When the CoSi2(001)/Pca2_1-Hf0.5Zr0.5O2(001)/CoSi2(001) junction in short circuit with Si termination of both electrodes (8 cation planes thick, ordered alloy, fluorite-type CoSi2 strained to fit the film, abrupt single-domain model, polarization counted from cubic fluorite, with 1/2 H added for each outermost cation at its top interface, polarized away from the top interface) is calculated with r2SCAN+rVV10 (remark: not checked against measurements), the average out-of-plane polar cation–anion displacement in the bulk is 0.29 Å.
When (0001)-oriented wurtzite Ga0.67Sc0.33N between short-circuited ruthenium-terminated RuAl(001) electrodes (film of 8 cation planes, ordered alloy, rarer cation arranged in zigzag chains, RuAl in the CsCl structure strained in-plane to the film, one polarization domain) is calculated with r2SCAN+rVV10 (remark: not checked against measurements), the average out-of-plane polar cation–anion displacement in the bulk is 0.58 Å.
When a shorted capacitor of tetragonal (P4mm) BaTiO3 (001) between O-ended IrO2(110) electrodes (11 cation planes thick, ending in TiO2, rutile IrO2 strained to fit the film, abrupt single-domain model, polarity named as it started) is calculated with r2SCAN+rVV10 (remark: not checked against measurements), the average out-of-plane polar cation–anion displacement in the bulk is 0.14 Å.
When (0001)-oriented wurtzite Al0.67Sc0.33N between short-circuited titanium-terminated TiN(111) electrodes (8 cation planes thick, ordered alloy with zigzag chains of the rarer cation, rock-salt TiN strained to fit the film, abrupt single-domain model, with 1 N removed and 1 O added for each outermost cation at its top interface, polarized away from the top interface) is calculated with r2SCAN+rVV10 (remark: not checked against measurements), the average out-of-plane polar cation–anion displacement in the bulk is 0.50 Å.